Computed values

| compound | symmetry | theory | formation energy [eV per atom] |
|---|---|---|---|
| Zn7Al22O40 | P1, No. 1 | DFT-r2SCAN | -2.99 |